Simulation summary

a freestanding ZrO2 membrane with (100) faces and 8 cation layers, derived from the tetragonal P42/nmc polymorph (indexed on a 3.6 × 3.6 × 5.2 Å cell, with 4 H2O taken up on each face per 37 Å² cell) was studied in PBEsol on r²SCAN+rVV10 geometries (remark: the same calculation in r2SCAN+rVV10 missed its lab check; rough, as the bare film leaves this phase), where its integral adsorption energy per H2O, starting from the uncovered film (negative for exothermic uptake) equals -1.019 eV.
a free-standing (011) film of 8 cation layers cut from polar orthorhombic (Pca21) HfO2 (polar axis c, with 1 HCl taken up on each face per 37 Å² cell) was studied in LDA on r²SCAN+rVV10 geometries (remark: not checked against measurements; includes the effect of the field from its faces' net charge; it may have no barrier to the lower form; rough, as the bare film leaves this phase; only metastable), where its integral adsorption energy per HCl, starting from the uncovered film (negative for exothermic uptake) equals -1.682 eV.
Within one-shot HSE06 on r²SCAN+rVV10 orbitals and geometries, a freestanding Hf0.5Zr0.5O2 membrane with (011) faces and 8 cation layers, derived from the polar oIII polymorph (Pca2_1) (polar axis c, Hf and Zr in alternate planes, with 1 H2O taken up on each face and 1 × (H⁺ taken off on the positive face and H⁺ added on the negative face) per 37 Å² cell) (remark: not checked against measurements; rough, as the bare film leaves this phase) is found to have a H2O adsorption energy per cell relative to the bare film (negative = favorable) of -2.239 eV.